Computed values

At the rev-vdW-DF2 level, an Al/Cu-terminated η2-CuAl(001) slab (axes b < c < a) with adsorbed AlCl (lateral cell area: 1.23 nm²) shows a mean Bader partial charge summed over each adsorbate, at 3.2 adsorbates per square nanometer of 0.03 e, a WF at 4.1 per nm² of 5.19 eV, a mean Bader partial charge summed over each adsorbate, at 4.1 adsorbates per square nanometer of -0.01 e, a WF at 5.7 per nm² of 5.12 eV, a mean Bader partial charge summed over each adsorbate, at 5.7 adsorbates per square nanometer of 0.03 e and a WF at 6.5 per nm² of 5.03 eV.